crystal, system, functional, remark, result
sphalerite-type Al₀.₇₅Sc₀.₂₅N with La occupying 8.33% of the cation sublattice, "0 GPa, Al₃₂Sc₁₂La₄N₄₈ quasirandom supercell, single configuration", r²SCAN, not checked against measurements, cell length a 4.590 Å
Hf₀.₅Zr₀.₅O₂ in the polar orthorhombic Pca2_1 structure with Al replacing 6.25% of the cations and O vacancies on 1.56% (compensating) and 1.56% (uncompensated) of the O sites, "zero external stress, one special quasi-random Hf₁₅Zr₁₅Al₂O₆₂ cell, domain-wall-free switching with interchange of the spacer and polar layers", r²SCAN+rVV10, not checked against measurements, "polarisation switching barrier 53.0 meV per formula unit; total energy change on polarization reversal with the dopant configuration frozen 39.7 meV per formula unit; ½ΔP on switching, c-axis component 48.7 μC cm⁻²"
the Σ17 (530)[001] symmetric tilt grain boundary in diamond-cubic C, -, r²SCAN, -, site-to-nucleus distance of the largest interstitial site 1.67 Å
short-circuited Ag(111)/Hf₀.₅Zr₀.₅O₂(001)/Ag(111) capacitor with a polar Pca2_1 film, "8 cation planes thick, ordered alloy, fcc Ag strained to fit the film, abrupt single-domain model, polarization counted from cubic fluorite, at the interface that the polarization points toward", r²SCAN+rVV10, not checked against measurements, 2D density of Hf(film)···Ag(electrode) close contacts 11.4 per nm²; length of the shortest contact between hafnium in the film and silver in the electrode 2.96 Å; mean contact distance between the film's hafnium and the electrode's silver atoms 3.26 Å